KSbO3-type KBiO3, neutral potassium vacancy (3-fold site), 60-atom host supercell, chemical potentials taken from the elemental phases by SCAN+rVV10 (remark: doubtful: it includes the strain energy of another functional's geometry) => ΔE_f 5.11 eV
TiMo [Pmmn], (010) surface, 8.9 Å film by HSE => DOS within ~0.2 eV of E_F 0.694 states/eV per atom
Y2Ni3TlGe4 [P-4m2] by r2SCAN+rVV10 => volume 17.2 Å3/atom
Y2OsNiSi3Ge [Pm] by r²SCAN => DOS within ~0.4 eV of E_F 0.433 states/eV per atom, energy relative to the composition-weighted average of Y2OsNiGe4 and Y2OsNiSi4 in their Amm2 forms -31.71 meV/atom
ScNbPt2Sn2 [Pmn21] by PET-OMat-S+D3(BJ) (machine-learned potential) (remark: without LO-TO splitting) => highest optical phonon frequency at Γ 267 cm⁻¹
ScTiN [Pnma] by r²SCAN => volume 14.3 Å3/atom
monoclinic Ag2CO3, bismuth dopant on a silver site, 1/12 substitution by HSE => calculated largest energy gap near the Fermi level 1.683 eV, calculated energy separation between the highest filled and lowest empty states 1.683 eV; vs experiment: undoped Ag2CO3 (monoclinic, P21/m): band gap = 2.5 eV
La6IrTe2 [P-62m] by DFT-LDA => DOS within ~0.4 eV of E_F 0.975 states/eV per atom
chalcopyrite AgGaSe2, mercury dopant on a silver site, 1/10 substitution by r²SCAN => calculated largest energy gap near the Fermi level 0.616 eV, calculated energy separation between the highest filled and lowest empty states 0.000 eV; vs experiment: undoped AgGaSe2 (chalcopyrite, I-42d): band gap = 1.8 eV (298 K, direct)
TiIr2Ga [P4/mmm], hafnium dopant on a titanium site, 1/8 substitution by v2-sregTM => DOS within ~0.4 eV of E_F 0.454 states/eV per atom
Pb2AsI [R3m], neutral antisite arsenic on the lead sublattice (3-fold site), supercell of 28 atoms by r2SCAN+SOC => DOS within ~0.4 eV of E_F 0.223 states/eV per atom
Mg2Cu3Zn [P63/mmc] by HISS => DOS within ~0.4 eV of E_F 0.283 states/eV per atom
LaRuNAs [P4/nmm] by PET-OMat-S (machine-learned potential) => softest optical mode frequency at q = 0 (negative if unstable) 71.38 cm⁻¹
(010) ordered In0.5Al0.5Se surface [Cc], 4.3 Å thick by BEEF-vdW => electron affinity χ 3.53 eV
Al2CS [I-42d], (110) surface, 8.9 Å film by rMS-RPBEl => electron affinity χ 3.72 eV
(110) MgPtAgGa surface [F-43m], 6.7 Å thick by r²SCAN => surface energy 0.92 J/m²
Ca2Ag, (10-10) film, ca. 7 Å thick, outermost calcium exchanged for strontium by GGA-PBEsol => mean nearest-neighbour (NN) spacing 3.033 angstrom, height difference Δz between the highest and lowest atoms 6.063 angstrom, distance from a substituent to the closest unsubstituted atom of the slab 3.160 angstrom
Ni2AgCuAl6 [P3m1], neutral nickel vacancy (site 1 of 2), supercell of 40 atoms by HISS => DOS within ~0.4 eV of E_F 0.162 states/eV per atom
ordered InP0.75As0.25 [P3m1] by r2SCAN+D3(BJ)-ATM => calculated largest energy gap near the Fermi level 0.706 eV, calculated energy separation between the highest filled and lowest empty states 0.706 eV
Sn2BiSbSe6 [R3] by r2SCAN+rVV10 => optical transition energy (median) 3.139 eV, energy relative to the composition-weighted average of SnBiSe3 and SnSbSe3 in their R-3 forms 0.780 meV/atom
ordered In0.4Al0.6P [C2] by HSEsol => calculated electronic band gap 2.25 eV
La3Sc3As2S [Cm] by optB88-vdW => DOS within ~0.4 eV of E_F 1.141 states/eV per atom
(110) Ca3CuN2O surface [P4/mmm], 12.3 Å thick by r2SCAN+rVV10 => DOS within ~0.2 eV of E_F 0.591 states/eV per atom
ordered Sc0.5Ga0.5N [Cm] by HSE => unit cell dimension a 11.39 angstrom, b lattice parameter 3.384 angstrom, c-axis length 6.069 angstrom, volumetric mass density 4.752 g/cc, mean nearest-neighbour (NN) spacing 1.978 angstrom, angle β between the conventional lattice vectors a and c 121.5 degrees
(100) Cd5OS4 surface [I-4m2], 8.1 Å thick by HSE (remark: doubtful: the cells may differ in a second way, such as a distortion that only some of them made, so their differences needn't come from the stated change) => calculated electronic band gap 2.15 eV
Zr2Nb2CN [P4mm], neutral zirconium vacancy (next to 1 N), supercell of 24 atoms by WC => DOS within ~0.4 eV of E_F 0.771 states/eV per atom
PdSe2 [Pa-3] by rev-vdW-DF2 => DOS within ~0.4 eV of E_F 0.603 states/eV per atom
Fe3Al [P4/mmm] by DFT-LDA => DOS within ~0.4 eV of E_F 1.071 states/eV per atom, electron spin polarization in an energy window around E_F -19.87 %, maximum site-projected spin moment 2.393 Bohr magnetons; vs experiment: Fe3Al (bcc, CsCl superlattice): ordered moment = 2.14 μB (for Fe, Fe II site)
Zr5TiN6 [P-3m1], hafnium dopant on a titanium site, 1/4 substitution by HSE => ΔE_sub -0.16 eV
tetragonal BaTiO3, lutetium dopant on a barium site, 1/8 substitution by HSE => calculated largest energy gap near the Fermi level 3.460 eV, calculated energy separation between the highest filled and lowest empty states 0.000 eV; vs experiment: undoped BaTiO3 (tetragonal, P4mm): band gap = 3.2 eV
AgNCO [P21/m], arsenic dopant on an oxygen site, 1/8 substitution by optB88-vdW => net spin magnetisation per cell 1 Bohr magnetons, maximum site-projected spin moment 0.383 Bohr magnetons
Ti4ZnN2 [Cmcm], neutral antisite zinc on the titanium sublattice (14-fold site), 42-atom host supercell, chemical potentials taken from the elemental phases by MACE-MPA-0 (machine-learned potential) => ΔE_f 1.88 eV